At the PET-MAD-S 1.6 (machine-learned potential) level, GeSc2Se2Te2 (space group Imm2, orthorhombic) (at 2 GPa) shows an average volume per atom of 25.6 Å³/atom. At the PET-OMat-S (machine-learned potential) level, Pt2CoNiSi4 (space group Pm) (at 12 GPa) shows an average volume per atom of 12.9 Å³/atom. At the DFT-PBEsol level, calcite-type MgCO3 (remark: doubtful) shows a length of lattice vector c of 14.93 Å. When it is measured, a = 4.633, c = 15.016 Å (magnesite, synthetic). According to DFT-PBEsol, ZnGeN2 (space group R3m, rhombohedral) (-2% uniaxial strain along [0001]) has an elastic strain energy of 4.241 meV per atom and an applied uniaxial stress (σ > 0 for tension) of -5.757 GPa. According to optB88-vdW, wurtzite SnC (space group P63mc, hexagonal) (+0.75% biaxial strain in the (0001) plane) has an electron effective mass m* of 0.05 m0. At the DFT-PBE level, InAlO3 (space group R-3c, rhombohedral) (remark: doubtful: it includes the strain energy of another functional's geometry) shows a ΔE_f of -2.15 eV atom⁻¹. According to DFT-PBE, LaMn9Si2 (space group I41/amd, tetragonal) has a magnetization M of 0.80 μB per atom. At the MACE-MPA-0 (machine-learned potential) level, Na2YAgBr6 (space group Fm-3m, cubic) shows a lowest ω_opt(Γ) (< 0 if imaginary) of -83.62 cm^-1. At the DFT-r2SCAN level, Na4SnO3 (space group Cc, monoclinic) shows a shortest Sn nearest-neighbour distance of 2.028 Å and a maximum first-shell bond length around tin of 2.040 Å. According to DFT (LDA), Al2GaAs3 (space group I-4m2, tetragonal) (+1% biaxial strain in the (110) plane) (remark: doubtful) has an electron effective mass m* of 0.09 m0. According to MACE-MPA-0+D3(BJ) (machine-learned potential), CdZnCl4 (space group C2/m) (+3% shear strain between [010] and [001]) has an elastic strain energy of 1.279 meV per atom and a shear stress of 0.594 GPa. According to DFT-PBEsol, Cd2Nb (space group Fddd, orthorhombic) has a density ρ of 8.589 g/cm³, an average nearest-neighbour interatomic distance of 2.756 Å, a lattice constant b of 8.652 Å, a length of lattice vector c of 21.68 Å and an average distance from the Cd site to its 13 nearest neighbors of 3.159 Å.